Computed values

r2SCAN gives a (101)-oriented surface of anti-rutile Ti2N (film thickness 10.2 Å) a density of states within about 0.2 eV of the Fermi level of 0.890 states/eV per atom.
r2SCAN gives a (100)-oriented surface of Ti4VIr3 (I4/mmm) (film thickness 8.7 Å) a magnetic moment of 0.33 μB per atom.
HSE06 predicts that a Bi-for-Cu substitution (BiCu) in chalcopyrite-type CuPN2 (1 of 8 replaced) has a calculated widest gap near the Fermi level of 1.842 eV, a calculated gap between filled and empty levels of 0.504 eV, a net spin moment of the cell of 0.000 μB and a largest spin moment on one atom of 0.000 μB.
rVV10 gives a (0001)-oriented surface of MgNiO3 (R-3) (film thickness 9.0 Å) (remark: doubtful: it includes the strain energy of another functional's geometry) a surface energy of 1.16 J/m².
HSE06 gives a neutral H interstitial (H_i) in SnSi13 (I-4m2) (28-site supercell, μ_Sn at the Sn-rich limit) (remark: doubtful: it includes the strain energy of another functional's geometry) a formation energy of 1.62 eV.
PET-MAD-S 1.6 (machine-learned potential) gives Cu2GeTe3 (Cm) a bulk modulus of 53 GPa.
r2SCAN+SOC gives a neutral Sn vacancy (next to 2 Ag, 1 Au and 3 Pd) in Pd2AuAgSn4 (P2/m) (32-atom cell, from the pure elements) (remark: doubtful: it includes the strain energy of another functional's geometry) a formation energy of 1.60 eV.
SCAN gives a (110)-oriented surface of tetragonal AgInSe2 (film thickness 8.6 Å) an electron affinity of 4.50 eV.